DFT results

Crystal & Symmetry & Method & Result \\
\hline
Al₁₀PdLa₂ & #139 & DFT-r2SCAN & ε2^inter(3 eV) 20; ε2^inter(5 eV) 7.3 \\
Hf₄GeC₂As & #187 & DFT-r2SCAN & Re εr at 633 nm wavelength -1.2; Im(ε) at 633 nm 18 \\
SnDy₃C & #221 & DFT-r2SCAN & cell volume per atom 23.1 Å^3/atom \\
Au₃PtLa₂ & #25 & DFT-r2SCAN & hyperbolic window width 0.00 eV; average interband dielectric loss factor ε″ over the 800–2500 nm band 24 \\
cobalt diselenide (CoSe₂) & #164 & r2SCAN+rVV10 & Fermi-level DOS projected onto Co 3d orbitals (per eV per Co atom) 0.67; Fermi-level DOS projected onto Se 4p orbitals (per eV per Se atom) 0.46 \\
Pt₄Pd₂Mg₂B & #139 & DFT-r2SCAN & average net Bader charge per Mg atom 1.65 e; average net Bader charge per Pd atom -0.36 e; average net Bader charge per Pt atom -0.76 e; average net Bader charge per B atom 0.48 e \\
GaKSb₄ & #62 & r2SCAN+rVV10 & cell volume per atom 32.4 Å^3/atom \\
Ga₄PdIrY₂ & #38 & DFT-r2SCAN & plasma frequency 4.24 eV; √⟨v_F²⟩ 5.15 ×10⁵ m/s; ρλ 14.9 ×10⁻¹⁶ Ω m²; smallest principal plasma frequency 3.47 eV; maximum plasma frequency 5.02 eV; product of resistivity and electron mean free path along the most favourable axis 10.6 ×10⁻¹⁶ Ω m² \\
La₃SbO₄Cl₄ & #25 & DFT-r2SCAN & m*_DOS (electrons) 1.5 mₑ; 300 K effective density of conduction-band states NC 4.8e+19 cm^-3; energy separation to the next conduction band 0.33 eV; hole effective mass mp* 2.5 mₑ; hole DOS mass mdh 2.6 mₑ; effective density of states in the valence band at 300 K 1.1e+20 cm^-3 \\
CrInSe₂ & #160 & DFT-r2SCAN & occupied Se 4p band centre relative to EF -3.42 eV \\
Au₅Zr₄Mg & #123 & DFT-r2SCAN & mean Bader atomic volume of magnesium 5.7 Å^3; mean Bader atomic volume of zirconium 14.9 Å^3; mean Bader atomic volume of gold 25.6 Å^3 \\
zirconium silicon telluride (ZrSiTe) & #129 & DFT-HSE06 & computed Eg (with SOC) 0.00 eV \\